Calculated properties

Au6ZnSb (space group P4/mmm) by DFT-r2SCAN => R(450 nm) 60 %, R(550 nm) 68 %, R(633 nm) 72 %, R(650 nm) 73 %
Y3VO6 (space group R-3) by r2SCAN+U shifted to the HSE06 gap => direct absorption onset at α = 1 μm⁻¹ 3.20 eV, calculated absorption onset relative to the band gap 0.11 eV, direct absorption onset at α = 10 μm⁻¹ 5.80 eV, α_direct at λ = 589 nm 0.00 per μm, η_max of an ideal 0.5 μm thick solar cell (direct transitions only) 1.6 %